MEAM (force field) run on NiCoFe2 (space group P4mm, No. 99) finished: minimum optical phonon frequency ω_min at the Γ point (imaginary modes negative) = 74.37 cm^-1
DFT (r2SCAN) run on Au2Y (space group I4/mmm, No. 139), constrained to the ScAu2 lattice finished: minimum optical phonon frequency ω_min at the Γ point (imaginary modes negative) = 110.1 cm^-1
DFT (PBE) run on B2 GaCo (space group Pm-3m, No. 221), +0.8% [111] uniaxial strain finished: minimum optical phonon frequency ω_min at the Γ point (imaginary modes negative) = 219.5 cm^-1
DFT (PBEsol) run on ordered HgS0.5Se0.5 (space group P3m1, No. 156), -1.2% equibiaxial strain in (0001) finished: minimum optical phonon frequency ω_min at the Γ point (imaginary modes negative) = 20.85 cm^-1
DFT (LDA) run on GaAl2AsSb2 (space group Imm2) finished: minimum optical phonon frequency ω_min at the Γ point (imaginary modes negative) = 65.38 cm^-1
r2SCAN+SOC run on half-Heusler yttrium platinum antimonide, -1% equibiaxial strain in (001) finished: minimum optical phonon frequency ω_min at the Γ point (imaginary modes negative) = 128.7 cm^-1
DFT (PBEsol) run on cubic strontium fluoride, -0.5% equibiaxial strain in (110) finished: minimum optical phonon frequency ω_min at the Γ point (imaginary modes negative) = 212.7 cm^-1, ε∞ (isotropic average) = 2.291; vs lab value: unstrained SrF2 (fluorite, Fm-3m): electronic permittivity 2.08
MACE-MPA-0 (machine-learned potential) run on ordered Hf0.6Zr0.4O2 (space group I4/mmm, No. 139) finished: minimum optical phonon frequency ω_min at the Γ point (imaginary modes negative) = 53.83 cm^-1